[B3LYP] LaAgO2 (space group R-3m): ε_inf = 3.96, frequency of the softest optical mode at the Brillouin-zone center = 84 cm⁻¹, highest zone-centre phonon wavenumber with the longitudinal-optical (LO) correction = 598 cm⁻¹
[HSE06 hybrid DFT] ordered Hf0.875Ti0.125O2 (space group P-1): ε_inf = 4.45, frequency of the softest optical mode at the Brillouin-zone center = 80 cm⁻¹, highest zone-centre phonon wavenumber with the longitudinal-optical (LO) correction = 816 cm⁻¹
[r2SCAN meta-GGA] BaCrO4 (space group Pnma): ε_inf = 3.44, frequency of the softest optical mode at the Brillouin-zone center = -35 cm⁻¹, highest zone-centre phonon wavenumber with the longitudinal-optical (LO) correction = 1015 cm⁻¹
[HSE06, on the structure from r2SCAN+U] MgNi3O4 (space group Pm-3m): ε_inf = 4.61
[r2SCAN meta-GGA] pyrochlore Sc2Si2O7 (space group Fd-3m): ε_inf = 4.11, frequency of the softest optical mode at the Brillouin-zone center = -27 cm⁻¹, highest zone-centre phonon wavenumber with the longitudinal-optical (LO) correction = 881 cm⁻¹
[r2SCAN meta-GGA] Cs3Sr2F7 (space group I4/mmm): ε_inf = 2.16, frequency of the softest optical mode at the Brillouin-zone center = 28 cm⁻¹, highest zone-centre phonon wavenumber with the longitudinal-optical (LO) correction = 411 cm⁻¹
[HSEsol] rock-salt BaO (space group Fm-3m): ε_inf = 3.73, frequency of the softest optical mode at the Brillouin-zone center = 106 cm⁻¹, highest zone-centre phonon wavenumber with the longitudinal-optical (LO) correction = 418 cm⁻¹ [experiment: electronic permittivity 4 (298 K)]
[HSE06, on the structure from r2SCAN+U] Mg3NiO4 (space group Pm-3m): ε_inf = 3.54
[HSE06 hybrid DFT] LaB3O6 (space group C2/c): ε_inf = 3.02, frequency of the softest optical mode at the Brillouin-zone center = 101 cm⁻¹, highest zone-centre phonon wavenumber with the longitudinal-optical (LO) correction = 1570 cm⁻¹
[r2SCAN meta-GGA] Ag2Ti4O9 (space group C2/m): ε_inf = 5.36, frequency of the softest optical mode at the Brillouin-zone center = 37 cm⁻¹, highest zone-centre phonon wavenumber with the longitudinal-optical (LO) correction = 1001 cm⁻¹, average frequency of the IR-active modes = 174 cm⁻¹
[r2SCAN meta-GGA] Zn3Te2Se (space group Cc): ε_inf = 7.43
[r2SCAN meta-GGA] AgCd2InS4 (space group Pmn21): ε_inf = 5.84, frequency of the softest optical mode at the Brillouin-zone center = 34 cm⁻¹, highest zone-centre phonon wavenumber with the longitudinal-optical (LO) correction = 335 cm⁻¹